Task: estimate the r2SCAN+rVV10 result for orthorhombic Ba₅Bi₂O₂(011) surface (space group #62).
Answer: surface energy 0.6 J/m2

Q: What does r2SCAN+U give for trigonal Ni₅O₈ (space group #152)?
A: The formation energy per atom is -0.9 eV per atom.

Task: estimate the r2SCAN+rVV10 result for Y2PtTe2 (space group P-3m1).
Answer: formation energy per atom -1.2 eV per atom

Task: estimate the hybrid DFT (HSE06) result for orthorhombic SiTeCl₂ (space group #63).
Answer: theoretical VBM–CBM gap 3.1 eV

Task: estimate the r2SCAN+rVV10 result for Cs2ScTiO3N (space group P21/m).
Answer: volume 18 Å³/atom

Task: estimate the DFT (r2SCAN) result for Fe2Ge (space group P-3m1).
Answer: density ρ 8.10 g cm⁻³, energy relative to competing phases 135 meV per atom, atomization energy per atom 4.34 eV per atom and density of states at the Fermi energy 0.50 per eV per atom

Q: What does r2SCANh give for Bi5Ti2Ta15Nb2O54 (space group P1)?
A: The formation energy per atom is -2.8 eV per atom.

Q: What does DFT (r2SCAN) give for cubic PdAuIn₂(311) surface (space group #225)?
A: The E_vac − EF is 4.3 eV.